## V_O near the a-HfO2/a-In2O3 interface, 2.0 Å into the a-HfO2 from interface 1
TASK results
remark: one site in one model; one charge is only metastable; includes a wider rearrangement of the stack; a lower structure may be missing; the same calculation in HSE06 missed its lab check
transition level above valence band of amorphous In2O3 (+2/0): 2.83 eV